First-principles data

TiKF2BrCl in I4/mmm / DFT (LDA) (remark: doubtful: it includes the strain energy of another functional's geometry) / mixing energy relative to KTiF2Cl2 and KTiF2Br2 in the P4/mmm structure 5.185 meV atom⁻¹
AgAuMg2 in Fm-3m, Fm-3m starting geometry / LAK / cell volume per atom 18.4 Å³/atom
TiHf2Te6 in P-3m1, biaxially strained by -1% in the (0001) plane / rVV10 (remark: without LO-TO splitting) / maximum zone-center phonon frequency (no LO-TO splitting) 240 cm^-1
AuNaF2 in P63/mmc / vdW-DF / cell volume per atom 14.8 Å³/atom